Computed values

Formula, Case, Functional, Remark, IR band intensity per simulation cell (sum over both field directions parallel to the surface) [km/mol]
amorphous SiO2 with 4.1 OH per nm², "band of the torsion of CH3 bonded to C (one mode per cell) at the reacting site after the step O-H* + SiMe3(NEt2) → O-SiMe2(NEt2)* + CH4, 1.5 nm² cell", DFT (PBEsol), "not checked against measurements; one small patch, and a learned potential made the glass; the product may have lower forms; less sure, as it couples to atoms that were held; rough, from few k-points", 8.6